First-principles data

Q: What does HSE06 on r²SCAN geometries give for an O atom (bonded to 2 In and 2 Zn; 3.76 Å from the defect) at an O vacancy holding two H (charge +2; as one H on metal and a hydroxyl; the missing O was bonded to 1 In, 1 Ga and 2 Zn; nearest metals Ga at 1.8 Å, In at 2.1 Å, Zn at 2.4 Å, Zn at 2.5 Å and In at 3.5 Å) in amorphous InGaZnO4 (cooled at 270 K/ps) (remark: such values missed their lab check; a learned potential made the glass)?
A: The quadrupole coupling C_Q of ¹⁷O is 3.50 MHz.

Task: estimate the LDA on rescaled PBEsol geometries result for a step kink (step edge ∥ [11̄0]) on the (110) surface of Cu (Fm3̄m) (calculated on vicinal (15 17 3̄) with 9.5 Å wide terraces and a kink–kink distance of 7.6 Å, no reconstruction) (remark: the same calculation in r2SCAN+rVV10 missed its lab check; not converged with the slab's thickness or the k-mesh).
Answer: kink formation energy 178 meV, mean distance between thermal kinks (estimated at 25 °C for independent kinks) 130 nm, mean distance between thermal kinks (estimated at 200 °C for independent kinks) 10 nm and mean distance between thermal kinks (estimated at 400 °C for independent kinks) 3.0 nm

Task: estimate the r2SCAN result for Al at the coincidence interface of Rh(111) with Ti-terminated TiN(111) (one solute atom per 1.00 nm², matched at 16:13 surface cells, rotated by 13.9°, TiN strained by -0.4% and -0.4%) (remark: not checked against measurements; an idealized interface, with no sites tried inside the TiN; the conductor would break within itself first).
Answer: free-surface segregation energy from a substitutional site in bulk Rh (negative if bound) (solute on the TiN fracture surface) 2.02 eV

Task: estimate the PBEsol (partly with r²SCAN force constants) + T-matrix and Boltzmann transport result for the Si interstitial (Siᵢ) in zinc-blende InP (defects of charge +2 at 1 × 10²⁰ cm⁻³, no scattering by free electrons or holes) (remark: the same calculation in r2SCAN missed its lab check on dopants that give free carriers; the defect's scattering is probably a little low).
Answer: lattice thermal conductivity at 300 K (free paths limited by boundaries to 20 nm) 3.08 W/(m K), lattice thermal conductivity at 300 K (free paths limited by boundaries to 100 nm) 6.12 W/(m K) and lattice thermal conductivity at 300 K (free paths limited by boundaries to 1000 nm) 12.5 W/(m K)

Task: estimate the ωB97M-V/SMD//B3LYP-D4 result for the second TS of Si-N bond scission by HF in aqueous solution (Si(NH₂)F₂-NH₂ cluster model of silicon nitride) (3 further explicit waters, etchant at 1 mol/L, associative path; at this point: 2 H transfers).
Answer: Si-N Wiberg bond order (bond to the leaving group) 0.84, intrinsic atomic orbital charge on the central Si 1.93 e and intrinsic atomic orbital charge on the leaving N -1.03 e

Task: estimate the r2SCAN result for an O atom (neighbours Ga at 1.84 Å (which has 4 O), Ga at 1.89 Å (4 O), In at 2.17 Å (5 O); 2.66 Å from the defect) at an O vacancy (charge 0; the missing O was bonded to 3 Ga; nearest metals Ga at 1.6 Å, Ga at 1.6 Å, Ga at 2.4 Å, Ga at 3.2 Å and Zn at 3.4 Å) in amorphous InGaZnO_x (In/Ga/Zn molar ratio 1/2/1) (remark: not checked against measurements; a learned potential made the glass; with the core hole its sign may differ).
Answer: initial-state O 1s binding-energy shift (relative to its element's mean in the defect-free film) 0.60 eV and initial-state O 1s binding-energy shift (relative to the same atom without the defect) 0.37 eV

Task: estimate the HSE06 result for Ag on Si's site in Si2ON2 (Cmc21) (remark: less sure for a partly filled d or f shell; the host's gap may be too narrow).
Answer: transition level above valence band (-2/-3) 4.42 eV and transition level below conduction band (-2/-3) 2.18 eV

Task: estimate the r²SCAN with semicore states result for an O atom (bonded to 4 In at 2.15 to 2.22 Å) (the 3rd highest in coupling of 3 such) in amorphous InGaZnO_x (In/Ga/Zn molar ratio 5/1/3) (defect-free, melt-quenched sample 1) (remark: such values missed their lab check; a learned potential made the glass).
Answer: quadrupole coupling C_Q of ¹⁷O -2.40 MHz